First-principles data

| crystal | system | theory | remark | result |
|---|---|---|---|---|
| β-ZrF4(100) | ligand transfer F* + HBr → Br* + HF, which hands Br to a top Zr atom (originally bonded to 6 F), 1.54 nm² cell | transition-state theory on HSE06-D3(BJ)//r2SCAN+rVV10 | r2SCAN+rVV10 missed its lab check on barriers; a barrierless path may exist; the products lie above the transition state | log10(rate/s⁻¹) per free site, from the gas at 1 Torr and 150 °C 1.4; log10(rate/s⁻¹) per free site, from the gas at 1 Torr and 250 °C 1.5; log10(rate/s⁻¹) per free site, from the gas at 1 Torr and 350 °C 1.6; log10 of the rate coefficient in s⁻¹ for crossing the activation barrier from the adsorbed state, 150 °C 5.9; log10 of the rate coefficient in s⁻¹ for crossing the activation barrier from the adsorbed state, 250 °C 7.2; log10 of the rate coefficient in s⁻¹ for crossing the activation barrier from the adsorbed state, 350 °C 8.1 |
| Cl-covered Ge(110) | reaction PH3(g) + Cl* → PH2* + HCl(g) (exchange with a surface group; the two bonds swap partners) at a surface Ge atom, 1.36 nm² cell | transition-state theory on r2SCAN+rVV10 | not checked against measurements; includes the strain of a crowded layer | log10(rate/s⁻¹) per free site from the gas at 1 Torr, 300 °C -15.6; log10(rate/s⁻¹) per free site from the gas at 1 Torr, 400 °C -13.0; log10(rate/s⁻¹) per free site from the gas at 1 Torr, 500 °C -11.1; lg(k/s⁻¹), adsorbed state → TS, at 300 °C -8.7; lg(k/s⁻¹), adsorbed state → TS, at 400 °C -6.0 |
| H-covered Ge(001)-2×1 | reaction AsH3(g) + H* → AsH2* + H2(g) (exchange with a surface group; the two bonds swap partners) at a surface Sn atom next to Ge, 2.56 nm² cell | transition-state theory on RPBE//r2SCAN+rVV10 | not checked against measurements | log10(rate/s⁻¹) per free site from the gas at 1 Torr, 300 °C -10.1; log10(rate/s⁻¹) per free site from the gas at 1 Torr, 400 °C -8.2; log10(rate/s⁻¹) per free site from the gas at 1 Torr, 500 °C -6.7 |
| (101) surface of α-cristobalite SiO2 with 4.9 Q³ silanols per nm² | reaction O-W(NtBu)2(NMe2)* + N2H4 → O-W(NtBu)2(NHNH2)* + HNMe2 (co-reactant's ligand exchange; following O-H* + W(NtBu)2(NMe2)2 → O-W(NtBu)2(NMe2)* + HNMe2; the grafted W is bonded to one O of the surface), lateral cell size 1.63 nm² | transition-state theory on HSE06-D3(BJ)//r2SCAN+rVV10 | r2SCAN+rVV10 missed its lab check on barriers; a higher saddle may lie on the way; a lower path may exist | log10(r/s⁻¹) per free site from the gas at 1 Torr and 100 °C -5.0; log10(r/s⁻¹) per free site from the gas at 1 Torr and 200 °C -3.7; log10(r/s⁻¹) per free site from the gas at 1 Torr and 300 °C -2.8; log10(r/s⁻¹) per free site from the gas at 1 Torr and 400 °C -2.1; log10(k_f/s⁻¹) at 100 °C starting from the adsorbed pre-reaction complex -2.6; log10(k_f/s⁻¹) at 200 °C starting from the adsorbed pre-reaction complex 0.8 |
| amorphous Si3N4 surface with 4.3 F/nm² and 4.3 NH/nm² | etch step (*N)3SiF + H(g) → (*N)2SiHF + *N• (H• breaking the Si-N back bond, from the Si side), initial bond lengths at the reacting Si: Si–F 1.58, Si–N 1.73, 1.77 and 1.80 Å, cleaved bond 1.80 Å, 1.16 nm² supercell | transition-state theory on rev-vdW-DF2//r2SCAN+rVV10 | r2SCAN+rVV10 missed its lab check on barriers; a lower path may exist; its edge-sharing tetrahedra may be unusually reactive; one patch of a glass that a learned potential made; one site of one small amorphous model; semilocal DFT tends to lower or remove radicals' barriers; the surface is metastable, as it has a lower form | log10(r/s⁻¹) for barrier crossing per vacant site from the gas at 1 Torr and 25 °C 0.7; log10(r/s⁻¹) for barrier crossing per vacant site from the gas at 1 Torr and 250 °C 2.5; log10(r/s⁻¹) for barrier crossing per vacant site from the gas at 1 Torr and 600 °C 3.4; log₁₀[k(25 °C)/s⁻¹] for reaction from the adsorbed complex 5.1; log₁₀[k(250 °C)/s⁻¹] for reaction from the adsorbed complex 8.5 |
| clean (110) face of InAs | reaction NH3(g) → NH2* + H* (dissociative adsorption; NH2 goes to the In atom and H to the As atom) at two bonded surface atoms (bare In and bare As), lateral cell area of 1.57 nm² | transition-state theory on HSE06-D3(BJ)//r2SCAN+rVV10 | r2SCAN+rVV10 missed its lab check on barriers | log10(rate/s⁻¹) per free site from the gas at 1 Torr, 400 °C -4.3; log10(rate/s⁻¹) per free site from the gas at 1 Torr, 550 °C -2.9; log10(rate/s⁻¹) per free site from the gas at 1 Torr, 700 °C -1.9; lg(k/s⁻¹), adsorbed state → TS, at 400 °C -2.1; lg(k/s⁻¹), adsorbed state → TS, at 550 °C 0.7; lg(k/s⁻¹), adsorbed state → TS, at 700 °C 2.7 |
| MgCl2(10-14) surface | ligand transfer Cl* + CH3COOH → CH3COO* + HCl, which hands CH3COO to a top Mg atom (originally bonded to 5 Cl), A = 1.56 nm² per surface cell | transition-state theory on RPBE//r2SCAN+rVV10 | r2SCAN+rVV10 missed its lab check on barriers | log10(rate/s⁻¹) per free site, from the gas at 1 Torr and 150 °C -3.2; log10(rate/s⁻¹) per free site, from the gas at 1 Torr and 250 °C -2.4; log10(rate/s⁻¹) per free site, from the gas at 1 Torr and 350 °C -1.9; log10 of the rate coefficient in s⁻¹ for crossing the activation barrier from the adsorbed state, 150 °C 2.6; log10 of the rate coefficient in s⁻¹ for crossing the activation barrier from the adsorbed state, 250 °C 4.6; log10 of the rate coefficient in s⁻¹ for crossing the activation barrier from the adsorbed state, 350 °C 5.9 |
| +3.0% biaxially strained clean GaAs(110) | reaction AsH3(g) → AsH2* + H* (dissociative adsorption; AsH2 goes to the Ga atom and H to the As atom) at two bonded surface atoms (bare Ga and bare As), lateral cell area of 1.44 nm² | transition-state theory on rev-vdW-DF2//r2SCAN+rVV10 | r2SCAN+rVV10 missed its lab check on barriers | log10(rate/s⁻¹) per free site from the gas at 1 Torr, 400 °C -1.9; log10(rate/s⁻¹) per free site from the gas at 1 Torr, 550 °C -1.1; log10(rate/s⁻¹) per free site from the gas at 1 Torr, 700 °C -0.4; lg(k/s⁻¹), adsorbed state → TS, at 400 °C 4.8; lg(k/s⁻¹), adsorbed state → TS, at 550 °C 6.2; lg(k/s⁻¹), adsorbed state → TS, at 700 °C 7.1 |
| clean (-111) facet of m-ZrO2 | ligand transfer O* + COCl2 → O-COCl* + Cl*, which hands Cl to a top Zr atom (originally bonded to 6 O), A = 1.33 nm² per surface cell | transition-state theory on RPBE//r2SCAN+rVV10 | not checked against measurements; a lower path may exist | log10(rate/s⁻¹) per free site, from the gas at 1 Torr and 350 °C -3.3 |
| amorphous HfF4 | ligand transfer F* + SiCl3(CH3) → Cl* + SiFCl2(CH3), which hands Cl to a top Hf atom (originally bonded to 6 F), 1.39 nm² cell | transition-state theory on r2SCAN+rVV10 | this method missed its lab check on barriers; one site of one small amorphous model | log10(rate/s⁻¹) per free site, from the gas at 1 Torr and 150 °C -0.9; log10(rate/s⁻¹) per free site, from the gas at 1 Torr and 250 °C -0.8; log10(rate/s⁻¹) per free site, from the gas at 1 Torr and 350 °C -0.7; log10 of the rate coefficient in s⁻¹ for crossing the activation barrier from the adsorbed state, 150 °C 4.6; log10 of the rate coefficient in s⁻¹ for crossing the activation barrier from the adsorbed state, 250 °C 6.0; log10 of the rate coefficient in s⁻¹ for crossing the activation barrier from the adsorbed state, 350 °C 7.0 |
| otherwise H-covered Si(001)-2×1 | reaction GeH3SiH3(g) → GeH2SiH3* + H* (dissociative adsorption) at the two atoms of one dimer (bare Si and bare Si), 2.36 nm² cell | transition-state theory on r2SCAN+rVV10 | this method missed its lab check on barriers | log10(r/s⁻¹) per free site from the gas at 1 Torr and 400 °C 3.2; log10(r/s⁻¹) per free site from the gas at 1 Torr and 600 °C 2.9; log10(r/s⁻¹) per free site from the gas at 1 Torr and 800 °C 2.7; log10(r/s⁻¹) per free site from the gas at 1 Torr and 1000 °C 2.6; log10(k_f/s⁻¹) at 400 °C starting from the adsorbed pre-reaction complex 10.9; log10(k_f/s⁻¹) at 600 °C starting from the adsorbed pre-reaction complex 11.2 |
| clean cobalt (0001) surface | reaction H2O → OH* + H* (dissociative adsorption), lateral cell area of 0.84 nm² | transition-state theory on RPBE//r2SCAN+rVV10 | r2SCAN+rVV10 missed its lab check on barriers | log10(rate/s⁻¹) per free site from the gas at 1 Torr, 100 °C -10.1; log10(rate/s⁻¹) per free site from the gas at 1 Torr, 200 °C -7.4; log10(rate/s⁻¹) per free site from the gas at 1 Torr, 300 °C -5.6; log10(rate/s⁻¹) per free site from the gas at 1 Torr, 400 °C -4.3 |
| clean AlN(11-20) | reaction PH3(g) → PH2* + H* (dissociative adsorption; PH2 goes to the Al atom and H to the N atom) at two bonded surface atoms (bare Al and bare N), 1.07 nm² cell | transition-state theory on rev-vdW-DF2//r2SCAN+rVV10 | r2SCAN+rVV10 missed its lab check on barriers | log10(r/s⁻¹) per free site from the gas at 1 Torr and 1100 °C 2.4; log10(r/s⁻¹) per free site from the gas at 1 Torr and 1350 °C 2.6; log10(r/s⁻¹) per free site from the gas at 1 Torr and 1600 °C 2.8; log10(k_f/s⁻¹) at 1100 °C starting from the adsorbed pre-reaction complex 9.1; log10(k_f/s⁻¹) at 1350 °C starting from the adsorbed pre-reaction complex 9.8; log10(k_f/s⁻¹) at 1600 °C starting from the adsorbed pre-reaction complex 10.2 |
| bare InP(111)A(2×2) slab | reaction AsH3(g) → AsH2* + H* (dissociative adsorption; AsH2 goes to the In atom and H to the P atom) at two bonded surface atoms (bare In and bare P), lateral cell area of 1.80 nm² | transition-state theory on rev-vdW-DF2//r2SCAN+rVV10 | r2SCAN+rVV10 missed its lab check on barriers | log10(rate/s⁻¹) per free site from the gas at 1 Torr, 400 °C -1.5; log10(rate/s⁻¹) per free site from the gas at 1 Torr, 550 °C -0.7; log10(rate/s⁻¹) per free site from the gas at 1 Torr, 700 °C -0.1; lg(k/s⁻¹), adsorbed state → TS, at 400 °C 6.4; lg(k/s⁻¹), adsorbed state → TS, at 550 °C 7.5; lg(k/s⁻¹), adsorbed state → TS, at 700 °C 8.2 |
| hydrogen-terminated 4H-SiC(11-20) surface | reaction AlCH3(g) + H* → AlH(CH3)* (insertion in a surface bond) at a surface Si atom, lateral cell size 1.07 nm² | transition-state theory on rev-vdW-DF2//r2SCAN+rVV10 | not checked against measurements | log10(r/s⁻¹) per free site from the gas at 1 Torr and 1100 °C 0.4; log10(r/s⁻¹) per free site from the gas at 1 Torr and 1350 °C 0.9; log10(r/s⁻¹) per free site from the gas at 1 Torr and 1600 °C 1.2; log10(k_f/s⁻¹) at 1100 °C starting from the adsorbed pre-reaction complex 8.0 |
| hydrogen-terminated Si(001)-2×1 surface | reaction Ga(CH3)3(g) + H* → Ga(CH3)2* + CH4(g) (exchange with a surface group; the two bonds swap partners) at a surface Ge atom next to Ge, lateral cell size 2.36 nm² | transition-state theory on rev-vdW-DF2//r2SCAN+rVV10 | not checked against measurements | log10(r/s⁻¹) per free site from the gas at 1 Torr and 400 °C -2.1; log10(r/s⁻¹) per free site from the gas at 1 Torr and 600 °C -1.3; log10(r/s⁻¹) per free site from the gas at 1 Torr and 800 °C -0.7; log10(r/s⁻¹) per free site from the gas at 1 Torr and 1000 °C -0.3; log10(k_f/s⁻¹) at 400 °C starting from the adsorbed pre-reaction complex 5.9; log10(k_f/s⁻¹) at 600 °C starting from the adsorbed pre-reaction complex 7.2 |
| hydroxylated α-Al2O3(0001) (5.1 terminal OH nm⁻², 5.1 bridging OH nm⁻²) | reaction O-H* + InMe3 → O-InMe2* + CH4 (first ligand exchange), lateral cell size 1.37 nm² | transition-state theory on r2SCAN+rVV10 | this method missed its lab check on barriers | log10(r/s⁻¹) per free site from the gas at 1 Torr and 200 °C 4.0; log10(r/s⁻¹) per free site from the gas at 1 Torr and 300 °C 3.2; log10(r/s⁻¹) per free site from the gas at 1 Torr and 400 °C 2.7; log10(k_f/s⁻¹) at 100 °C starting from the adsorbed pre-reaction complex 6.7; log10(k_f/s⁻¹) at 200 °C starting from the adsorbed pre-reaction complex 7.9; log10(k_f/s⁻¹) at 300 °C starting from the adsorbed pre-reaction complex 8.7 |
| GaP (110) surface, no adsorbates | etch step CF4(g) → CF3 (near the surface, with no covalent bond to it) + F (on 1 Ga) (CF4 breaking its C-F bond), A = 1.25 nm² per surface cell | transition-state theory on RPBE//r2SCAN+rVV10 | not checked against measurements; a spin crossing wasn't calculated | log10(rate/s⁻¹) per free site, from the gas at 1 Torr and 25 °C -32.4; log10(rate/s⁻¹) per free site, from the gas at 1 Torr and 250 °C -16.7; log10(rate/s⁻¹) per free site, from the gas at 1 Torr and 600 °C -8.1 |
| fluorinated wurtzite ZnO(10-10), with 11.9 F per nm² | ligand transfer F* + SiFCl3 → Cl* + SiF2Cl2, which hands Cl to a top Zn atom (originally bonded to 4 F and 1 O), 1.34 nm² cell | transition-state theory on RPBE//r2SCAN+rVV10 | r2SCAN+rVV10 missed its lab check on barriers; the surface is metastable, as it has a lower form | log10(rate/s⁻¹) per free site, from the gas at 1 Torr and 150 °C -13.4; log10(rate/s⁻¹) per free site, from the gas at 1 Torr and 250 °C -10.6; log10(rate/s⁻¹) per free site, from the gas at 1 Torr and 350 °C -8.8 |
| bare bixbyite-type In2O3(111) | ligand transfer O* + CF4 → O-CF3* + F*, which hands F to a top In atom (originally bonded to 5 O), A = 1.78 nm² per surface cell | transition-state theory on HSE06-D3(BJ)//r2SCAN+rVV10 | not checked against measurements; the ligand ends on another atom | log10(rate/s⁻¹) per free site, from the gas at 1 Torr and 150 °C -28.4; log10(rate/s⁻¹) per free site, from the gas at 1 Torr and 250 °C -22.5; log10(rate/s⁻¹) per free site, from the gas at 1 Torr and 350 °C -18.5; log10 of the rate coefficient in s⁻¹ for crossing the activation barrier from the adsorbed state, 150 °C -21.0; log10 of the rate coefficient in s⁻¹ for crossing the activation barrier from the adsorbed state, 250 °C -14.7; log10 of the rate coefficient in s⁻¹ for crossing the activation barrier from the adsorbed state, 350 °C -10.5 |
| hydrogen-terminated InN(000-1) surface | reaction SiH4(g) + H* → SiH3* + H2(g) (exchange with a surface group; the molecule's H atom bonds to the surface group's H atom, and the rest of the molecule stays on the surface) at a surface N atom, H-covered to 0.75 monolayer, 1.30 nm² periodic surface cell | transition-state theory on RPBE//r2SCAN+rVV10 | not checked against measurements | log10(rate/s⁻¹) per free site from the gas at 1 Torr, 400 °C -3.5; log10(rate/s⁻¹) per free site from the gas at 1 Torr, 550 °C -2.3; log10(rate/s⁻¹) per free site from the gas at 1 Torr, 700 °C -1.4 |
| otherwise bare AlAs(110) | reaction H2(g) + CH3* → H* + CH4(g) (exchange with a surface group; the molecule's H atom bonds to the surface group's C atom, and the rest of the molecule stays on the surface) at a surface Al atom, H on an adjacent As, 1.36 nm² surface cell | transition-state theory on rev-vdW-DF2//r2SCAN+rVV10 | not checked against measurements | log10(rate/s⁻¹) per free site from the gas at 1 Torr, 400 °C -4.8; log10(rate/s⁻¹) per free site from the gas at 1 Torr, 550 °C -3.3; log10(rate/s⁻¹) per free site from the gas at 1 Torr, 700 °C -2.3 |
| LiF(100) | ligand transfer F* + SOCl2 → Cl* + SOFCl, which hands Cl to a top Li atom (originally bonded to 5 F), 1.18 nm² cell | transition-state theory on HSE06-D3(BJ)//r2SCAN+rVV10 | r2SCAN+rVV10 missed its lab check on barriers; a lower path may exist; this method's largest rise lies between other states | log10(rate/s⁻¹) per free site, from the gas at 1 Torr and 150 °C -7.2; log10(rate/s⁻¹) per free site, from the gas at 1 Torr and 250 °C -5.7; log10(rate/s⁻¹) per free site, from the gas at 1 Torr and 350 °C -4.7; log10 of the rate coefficient in s⁻¹ for crossing the activation barrier from the adsorbed state, 150 °C -1.6; log10 of the rate coefficient in s⁻¹ for crossing the activation barrier from the adsorbed state, 250 °C 1.0; log10 of the rate coefficient in s⁻¹ for crossing the activation barrier from the adsorbed state, 350 °C 2.8 |
| hydroxylated beta-Ga2O3 (010) surface with 5.8 terminal and 5.8 bridging OH groups per square nanometre | reaction O-H* + GaMe2Cl → O-GaMeCl* + CH4 (first ligand exchange), lateral cell area of 1.37 nm² | transition-state theory on RPBE//r2SCAN+rVV10 | r2SCAN+rVV10 missed its lab check on barriers; a lower path may exist | log10(rate/s⁻¹) per free site from the gas at 1 Torr, 200 °C -13.5; log10(rate/s⁻¹) per free site from the gas at 1 Torr, 300 °C -11.3; log10(rate/s⁻¹) per free site from the gas at 1 Torr, 400 °C -9.7; lg(k/s⁻¹), adsorbed state → TS, at 100 °C -5.7; lg(k/s⁻¹), adsorbed state → TS, at 200 °C -1.8; lg(k/s⁻¹), adsorbed state → TS, at 300 °C 0.7 |